Calculated properties

When the tantalum molybdenum nitride Ta5MoN6 (space group Pmm2, no. 25) is calculated with r²SCAN, the mass density is 14.02 g cm⁻³, the mean nearest-neighbour distance is 2.214 angstrom, the a is 2.938 angstrom, the unit-cell parameter b is 8.622 angstrom, the c-axis length is 5.071 angstrom and the average nearest-neighbor distance at the 6-coordinate Mo site is 2.218 angstrom.
We ran PBE+D3(BJ) on Al2TeSe (space group R3m) and found that its mass density is 3.941 g cm⁻³, its mean nearest-neighbour distance is 2.548 angstrom, its a is 3.903 angstrom and its average nearest-neighbor distance at the 4-coordinate Al site is 2.564 angstrom.
We ran r²SCAN on the lutetium indium gallium selenide Lu2InGaSe6 (space group P-3m1, no. 164) and found that its mass density is 5.974 g cm⁻³, its mean nearest-neighbour distance is 2.731 angstrom, its a is 4.437 angstrom, its c-axis length is 16.43 angstrom and its average nearest-neighbor distance at the 5-coordinate Lu site is 2.670 angstrom.
When HfSi5N8 (space group I-4) is calculated with LDA, the mass density is 4.985 g cm⁻³, the mean nearest-neighbour distance is 1.746 angstrom, the a is 6.627 angstrom, the c-axis length is 6.538 angstrom and the average nearest-neighbor distance at the 4-coordinate Hf site is 1.970 angstrom.